{"formula": "LiBa2CuAs2", "sg": "P-6m2", "xc": "PET-MAD-S 1.6+D3(BJ) (machine-learned potential)", "average volume per atom [Å³/atom]": 25.4}
{"formula": "BaTiO3", "sg": "Amm2", "xc": "B3PW91", "calculated E_gap [eV]": 4.03, "experimental value": "BaTiO3 (perovskite, P4mm): band gap 3.3 eV (approximate)"}
{"formula": "Mg4SnS5", "sg": "Immm, No. 71", "xc": "PBEsol", "remark": "doubtful", "ε(0)": 30.1}
{"formula": "ZnWO4", "sg": "I41/a, No. 88", "xc": "HSE06", "calculated E_gap [eV]": 3.78}
{"formula": "V3Zn6Al2Ga", "sg": "C2/m, No. 12", "case": "at 4 GPa", "xc": "AM05", "mean density of states in a window of roughly ±0.4 eV centred on E_F [states/eV per atom]": 0.403}
{"formula": "Pt2CoAl3", "sg": "P4/mmm, No. 123", "case": "+1.5% uniaxial strain along [110], other dimensions held", "xc": "AM05", "mean density of states in a window of roughly ±0.2 eV centred on E_F [states/eV per atom]": 0.576}
{"formula": "Sr2PbS3", "sg": "P-3m1", "xc": "PBEsol", "lowest zone-center optical phonon frequency (negative if imaginary) [1/cm]": 49.83, "κ_L (⊥ c, 300 K) [W/(m·K)]": 2.317}
{"formula": "W3Rh5", "sg": "Amm2, No. 38", "xc": "HSE06", "Debye temperature from elastic constants [K]": 448.9}
{"formula": "Sr3Mg2Cu2As4", "sg": "P-3m1, No. 164", "xc": "PET-OMat-S (machine-learned potential)", "elastic stiffness c44 [GPa]": 35.19, "ν (Hill average)": 0.208, "polycrystalline P-wave velocity [km/s]": 4.673, "polycrystalline transverse sound velocity [km/s]": 2.837, "Debye temperature from elastic constants [K]": 323.9}
{"formula": "VMg3Se4", "sg": "P-43m", "xc": "PET-OMat-S (machine-learned potential)", "lowest zone-center optical phonon frequency (negative if imaginary) [1/cm]": 70.46}
{"formula": "BaO2", "sg": "Immm, No. 71", "xc": "DD-r²SCANH", "calculated E_gap [eV]": 5.62}
{"formula": "Ga2Al2BP5", "sg": "R3m, No. 160", "xc": "PET-OMat-S (machine-learned potential)", "average volume per atom [Å³/atom]": 19.0}
{"formula": "Ga6PAs5", "sg": "P3m1, No. 156", "xc": "PBEsol+D3(BJ)", "calculated smallest direct gap [eV]": 0.607}
{"formula": "CrCu3", "sg": "Fm-3m, No. 225", "xc": "PBEsol", "remark": "not the ground state", "total magnetic moment per atom [μB/atom]": 0.85}
{"formula": "Ti2Mo2GeSi", "sg": "P4mm, No. 99", "xc": "rev-vdW-DF2", "calculated E_gap [eV]": 0.00}
{"formula": "MoAg", "sg": "Amm2, No. 38", "xc": "LAK", "mean density of states in a window of roughly ±0.2 eV centred on E_F [states/eV per atom]": 0.556}
{"formula": "TiAl2", "sg": "P6222, No. 180", "xc": "r²SCAN", "remark": "without LO-TO splitting", "highest Γ-point phonon frequency [1/cm]": 351}
{"formula": "InAlB2Sb2P2", "sg": "Pmm2", "xc": "HSE06", "formation energy per atom [eV per atom]": 0.12}
{"formula": "In3GaN2As2", "sg": "Cm, No. 8", "case": "+1% biaxial strain in the (010) plane", "xc": "GAM", "E_strain [meV per atom]": 1.854, "half-trace of the in-plane stress tensor (compression negative) [GPa]": 1.458}
{"formula": "Rb2AgAlBr6", "sg": "Fm-3m, No. 225", "xc": "HSE06", "calculated E_gap [eV]": 2.42}
{"formula": "AgTi2As3", "sg": "P-4m2", "xc": "LDA", "mean density of states in a window of roughly ±0.2 eV centred on E_F [states/eV per atom]": 0.501}
{"formula": "Mg2CdZnS4", "sg": "P-42m, No. 111", "xc": "r²SCAN", "average volume per atom [Å³/atom]": 22.5}
{"formula": "LaBiO2S", "sg": "I4mm, No. 107", "xc": "MACE-MPA-0+D3(BJ) (machine-learned potential)", "elastic stiffness c11 [GPa]": 162.4, "elastic stiffness c12 [GPa]": 46.47, "elastic stiffness c13 [GPa]": 32.31, "elastic stiffness c33 [GPa]": 129.9, "elastic stiffness c44 [GPa]": -40.70}
{"formula": "CaF2-type NiSi2", "case": "+2.25% biaxial strain in the (110) plane", "xc": "GFN1-xTB (tight binding)", "lowest zone-center optical phonon frequency (negative if imaginary) [1/cm]": 147.3}